Computed values

When Al₂I₆Sn (R3) is calculated with r2SCAN+D3(BJ), the hole effective mass (harmonic mean over directions) is 1.015 m_e and the maximum zone-centre phonon frequency ω_max of the modelled cell is 458.8 cm-1.
We ran DFT-PBEsol on AlCdScSe₃Te (P1) and found that its hole effective mass (harmonic mean over directions) is 1.381 m_e.